Formula, Space group, Method, Remark, Energy of mixing from Si and C in the P43212 structure [meV/atom]
SiC3, C2, GFN1-xTB (tight binding), -, 379.1
Si5C7, P1, r2SCAN meta-GGA, doubtful, 106.9